First-principles data

| Compound | Space group | Case | Theory | Remark | Largest spin moment on one atom [μB] |
|---|---|---|---|---|---|
| orthorhombic GaMg₂MnN₄ | Pmn2₁ | - | HISS | - | 1.980 |
| Li6CoO4 | P42/nmc | - | PBEsol+U | - | 2.651 |
| BaCoTe2O8 | C2/m | (100) surface, 8.4 Å film | HISS | - | 1.885 |
| orthorhombic AgCoF₄(010) surface | Cmmm | d_slab = 14.5 Å | vdW-DF2 | not the ground state | 2.697 |
| rhombohedral F₆FrRu(112̄0) surface | R3̄m | d_slab = 12.2 Å | HISS | - | 1.977 |
| monoclinic In₇P₂Sb₅ | Cm | neutral vacant In site (Va_In) (site 7 of 7), 42-atom host supercell | r2SCAN meta-GGA | - | 0.534 |
| Tl2CrFeF6 | I4/mmm | - | PBEsol+U | - | 3.746 |
| rhombohedral Cr₂O₈Sr₃ | R3̄m | neutral N interstitial (Nᵢ), 26-atom host supercell | r2SCAN meta-GGA | doubtful: differences from other cells or methods may come from unequal k-meshes, smearings or other settings | 1.312 |